Computed values

formula	symmetry	case	functional	remark	result
Zn₆Te₅S	P31m	-	DFT-r2SCAN	-	formation energy -0.6 eV/atom
Ti-Co-Au compound TiCo₄Au	F4̄3m	vanadium-on-Ti substitution, 1-in-4 replacement	r2SCAN-L	doubtful	density of states within about 0.4 eV of the Fermi level 1.126 states/eV per atom; spin polarisation near the Fermi level -60.49 %; net spin moment of the cell 19.58 μB; largest spin moment on one atom 1.868 μB
CaPd2Zn2	I4/mmm	(100) surface, 4.1 Å film	r2SCAN+D3(BJ)-ATM	-	work function 3.9 eV
Tl₂ReCl₂Br₄	C2/m	(110) surface, thickness t = 11.5 Å	PET-OMat-S (machine-learned potential)	not the ground state	surface energy 0.0 J/m2
Ni-Al compound Ni₇Al	Fm3̄m	neutral Ni monovacancy (V_Ni) (next to 12 Ni), Al-rich environment, 32 atoms per supercell	DFT-r2SCAN	-	formation energy 1.5 eV
RhAsTe	Pca2₁	(100) surface, thickness t = 9.2 Å	DFT-r2SCAN	-	electron affinity 4.8 eV
In5Se6	C2/m	Cl substituting for Se (site 2 of 2), 16.7% Cl	DFT (LDA)	-	density of states within about 0.4 eV of the Fermi level 0.060 states/eV per atom
Au-Ag-In compound Au₈AgIn₂	Immm	(001) surface, thickness t = 5.9 Å	DFT-r2SCAN	doubtful	density of states within about 0.2 eV of the Fermi level 0.248 states/eV per atom
Cd₄HgSeTe₄	Cm	neutral Cd monovacancy (V_Cd) (next to 1 Se and 3 Te), 30-atom cell, chemical potentials of the pure elements	r2SCAN+D4+SOC	doubtful: it includes the strain energy of another functional's geometry	formation energy 2.8 eV
BaZrSiO5	C2/c	neutral O vacancy (site 2 of 3), 32-atom cell, from the pure elements	DFT-PBEsol	-	formation energy 6.1 eV
BaIrSO	P2₁/m	-	vdW-DF-cx	-	density of states within about 0.4 eV of the Fermi level 0.377 states/eV per atom
3R-AgGaO₂	-	Hg-on-Ag substitution (Hg_Ag), x_Hg = 7.69%	DFT-r2SCAN	-	lattice constant a 2.986 Å; lattice constant c 18.74 Å; mean distance from the doped site to its 2 nearest neighbours 2.219 Å; change in volume per atom 0.804 %
BaHOBr	Pnma	-	HSEsol+SOC	-	calculated smallest direct gap 5.454 eV
Ti-Ir-Co-Al compound TiIrCoAl	F4̄3m	Fe-on-Ir substitution (Fe_Ir), 1-in-8 replacement	r2SCAN+rVV10	-	density of states within about 0.4 eV of the Fermi level 0.297 states/eV per atom; net spin moment of the cell 7.001 μB; largest spin moment on one atom 1.222 μB
aluminum indium selenide AlIn₃Se₁₀	P1	-	rev-vdW-DF2	-	hole mass (harmonic mean over directions) 1.181 m_e; energy of mixing from In2Se5 and Al2Se5 in the Cc structure 7.965 meV/atom
strontium ruthenium cobalt silicide Sr₂RuCoSi₂	P4̄m2	neutral Si monovacancy (V_Si), 24-atom supercell	OFR2	-	density of states within about 0.4 eV of the Fermi level 0.698 states/eV per atom
ZnInF6	R-3	(11-20) surface, 5.3 Å film	SevenNet-0 (machine-learned potential)	-	surface energy 0.2 J/m2
molybdenum tungsten iron silicide MoWFe₆Si₄	I4/mmm	-	DFT-r2SCAN	-	density of states within about 0.4 eV of the Fermi level 0.505 states/eV per atom; energy of mixing from WFe3Si2 and MoFe3Si2 in the P4/mmm structure -0.325 meV/atom
β-MgMoO₄	-	Ga-on-Mg substitution (Ga_Mg) (site 2 of 2), x_Ga = 25%	rSCAN	-	net spin moment of the cell 1 μB; largest spin moment on one atom 0.274 μB
yttrium platinum germanide YPt₂Ge	P6₃/mmc	(112̄0) surface, thickness t = 10.8 Å	vdW-DF3-opt1	-	work function 4.2 eV
CuPt-ordered InGaSb2	R3m	(11-20) surface, 4.5 Å film	DFT-r2SCAN	-	mean distance to the nearest neighbour 2.664 Å; distance between the film's outermost nuclei 3.043 Å; shortest distance between two atoms 2.609 Å
La4PdNi	P4/mcc	(101) surface, 9.5 Å film	DFT-HSE06	doubtful: it includes the strain energy of another functional's geometry	surface energy 0.7 J/m2
YPo	Fm3̄m	(001) surface, thickness t = 15.6 Å	DFT-PBEsol	-	surface energy 0.2 J/m2
Nb-Pt-Ga compound NbPt₉Ga₂	P4/mmm	-	HSEsol	-	density of states within about 0.4 eV of the Fermi level 0.339 states/eV per atom
tungsten molybdenum vanadium telluride WMo₂VTe₈	P6̄m2	-	r2SCAN+rVV10	-	largest spin moment on one atom 1.234 μB
V	Im3̄m	substitutional Zn dopant (Zn_V), 1-in-32 replacement	DFT-r2SCAN	-	lattice constant a 2.983 Å; mean distance from the doped site to its 8 nearest neighbours 2.640 Å; change in volume per atom 0.056 %
Sn-Hg-Bi compound Sn₂HgBi₂	P4/mbm	-	vdW-DF-cx	-	volume 30 Å³/atom
Pd-Zn-Al compound Pd₃Zn₂Al₂	R3̄m	(0001) surface, thickness t = 20.4 Å	WC	-	work function 3.9 eV
iron aluminum silicide Fe₂Al₃Si	Fd3̄m	Tl-on-Al substitution (Tl_Al), 1-in-12 replacement	MS-B86bl	doubtful: it includes the strain energy of another functional's geometry	substitution energy 2.1 eV
scandium chloride ScCl	R3̄m	atomically thin sheet, 3-layer slab	vdW-DF-C09	-	density of states within about 0.2 eV of the Fermi level 1.779 states/eV per atom
Rh-Au-Zn compound Rh₃AuZn₄	Pmmm	Al-on-Zn substitution (Al_Zn) (next to 4 Au and 4 Rh), 1-in-16 replacement	r2SCAN+rVV10	-	substitution energy -1.1 eV
Ge4STe3	Cm	P substituting for Te (site 1 of 4), 1 in 12	DFT-HSE06	doubtful: it includes the strain energy of another functional's geometry	substitution energy 0.8 eV